Simulation summary

* SiMeCl3 adsorbed on amorphous HfO2 with 6.7 OH per nm², coverage 0.84 per nm², intact: r²SCAN+rVV10 (remark: one small patch, and a learned potential made the glass; at best metastable, as a reacted form is lower in r2SCAN+rVV10; a bond of the surface opens) deformation energy of the surface 1.88 eV, deformation energy of the adsorbate 2.99 eV, interaction energy of the deformed adsorbate and surface -5.99 eV, nonlocal dispersion term of the adsorption energy -0.51 eV
* amorphous indium gallium zinc oxide with an atomic ratio of In:Ga:Zn = 1:2:1, H atom (neighbours Ga at 1.61 Å (which has 4 O); nearest O at 2.64 and 2.81 Å) at an O vacancy holding one H (charge +1; as H on metal; the missing O was bonded to 3 Ga; nearest metals Ga at 1.9 Å, Ga at 2.3 Å, Ga at 2.3 Å, Zn at 2.5 Å and Ga at 3.4 Å): LAK on r²SCAN geometries (remark: such values missed their lab check, which had only other elements; a learned potential made the glass) quadrupole coupling C_Q of ²H 0.068 MHz, field-gradient asymmetry η 0.18
* amorphous indium gallium zinc oxide with an atomic ratio of In:Ga:Zn = 5:1:3, O atom (bonded to 2 In, 1 Ga and 1 Zn; 2.76 Å from the defect) at an O vacancy (charge +2; the missing O was bonded to 2 In and 1 Zn; nearest metals Zn at 2.2 Å, In at 2.3 Å, In at 2.7 Å, Zn at 3.2 Å and In at 3.3 Å): LAK on r²SCAN geometries (remark: such values missed their lab check; a learned potential made the glass) quadrupole coupling C_Q of ¹⁷O -1.73 MHz
* amorphous ternary oxide containing indium and zinc in a mole ratio of 1 to 5, O atom (bonded to 1 In and 3 Zn; 3.07 Å from the defect) at interstitial H (charge +1; as a hydroxyl; nearest metals Zn at 2.4 Å, Zn at 2.4 Å, Zn at 2.6 Å, Zn at 2.7 Å and Zn at 2.7 Å): r2SCAN (remark: not checked against measurements; a learned potential made the glass; without the cell's charged background, about 0.2 eV higher per unit of positive charge; with the core hole its sign may differ) initial-state O 1s binding-energy shift (relative to its element's mean in the defect-free film) -0.30 eV, initial-state O 1s binding-energy shift (relative to the same atom without the defect) 0.15 eV
* COOH adsorption on Ni-terminated δ-Ni2Si(100), axes ordered b < a < c: rev-vdW-DF2 (remark: this method missed its lab check) formation energy (against H2O(g), CH4(g) and H2(g)) 1.23 eV
* Al2Cu (I4/mcm), free-standing (101) slab, 0.37 nm thick,, 6 atomic layers, both faces Al-terminated and cut 0.34 Å above the next Cu layer, 300 K, current along [1-1-1], by projection on atomic spheres: r2SCAN share of the ballistic conductance (layer 1 from the top, Al) 12.1 %, share of the ballistic conductance (layer 2 from the top, Cu) 24.3 %, share of the ballistic conductance (layer 3 from the top, Al) 13.6 %
* a-SiOCN (11 at.% H, Si40O40N18C10H14 supercell), reaction Si-N + H2 → Si-H + H-N of one molecule with one Si-N bond, at one 1.73 Å bond picked as typical, with the attacked Si bonded to 2 O, 1 N and 1 C, and the leaving N to 3 Si at angles of 116° and 118° to the bond, at the transition state: r²SCAN+rVV10 (remark: the glass is a bond-switching model; the attacked bond doesn't fully break) imaginary wavenumber with the rest of the glass held still 829 cm-1, distance from the attacked Si to the leaving N 1.91 Å, distance from the attacked Si to the molecule's attacking H 1.71 Å, distance from the molecule's attacking H to the transferred H 1.20 Å, distance from the leaving N to the transferred H 1.16 Å
* amorphous In-Ga-Zn oxide (In:Ga:Zn = 1:1:2), O atom (bonded to 2 In and 2 Zn; 3.17 Å from the defect) at an O vacancy (charge 0; the missing O was bonded to 1 In, 1 Ga and 1 Zn; nearest metals Ga at 1.4 Å, In at 1.8 Å, Zn at 2.4 Å, Zn at 3.2 Å and Zn at 3.3 Å): r2SCAN (remark: such values missed their lab check; a learned potential made the glass) quadrupole coupling C_Q of ¹⁷O 2.30 MHz, field-gradient asymmetry η 0.44
* the aqueous cleavage of the B-O bond of B(OH)2-OSi(OH)3 (a cluster model of borosilicate glass) by water (helped by ethylenediamine), 3 further explicit waters, etchant at 1 mol/L, associative path: B3LYP-D4/C-PCM (remark: this method missed its lab check) Gibbs energy rise at 25 °C (between the two points that set ωB97M-V's barrier) 41.8 kJ/mol
* OH-terminated amorphous Al2O3 (7.2 OH nm⁻²), reaction Ru(dmbd)(CO)3 → Ru(dmbd)(CO)2* + CO (Ru(dmbd)(CO)3 = tricarbonyl(2,3-dimethylbutadiene)ruthenium), 1.11 nm² cell, gas at 10 Pa: transition-state theory on optB88-vdW//r²SCAN+rVV10 (remark: r2SCAN+rVV10 missed its lab check on sticking probabilities; one patch of a glass that a learned potential made; the slab has a lower form) log10 of the net rate per site in s⁻¹, ignoring competing reactions (150 °C) -7.0, log10 of the net rate per site in s⁻¹, ignoring competing reactions (250 °C) -6.0, log10 of the net rate per site in s⁻¹, ignoring competing reactions (350 °C) -5.2, log10 of the net rate per site in s⁻¹, ignoring competing reactions (450 °C) -4.7
* monoclinic HfO2, space group P21/c, with Lu on 12.5% and Ta on 12.5% of cation sites, stress-free, one quasi-random Hf24Lu4Ta4O64 cell: r²SCAN+rVV10 effective coordination number of Lu 6.7, mean bond length of Lu 2.210 Å, effective coordination number of Hf 6.7, mean bond length of Hf 2.126 Å, effective coordination number of Ta 6.5, mean bond length of Ta 2.042 Å
* zinc-blende GeSi (F-43m), Cr on Ge's site, ordered model, neutral, 2 unpaired electrons: HSE06 (partly with r²SCAN force constants) + T-matrix and Boltzmann transport (remark: the same calculation in r2SCAN missed its lab check; leaves out scattering by the defect's spin or reorientation; from a small supercell, whose images affect the defect strongly; the real, disordered material conducts heat much less well) threshold defect concentration (lowering the lattice thermal conductivity at 300 K by 10%) 3.5e+18 cm⁻³, threshold defect concentration (lowering the lattice thermal conductivity at 300 K by 50%) 5.6e+19 cm⁻³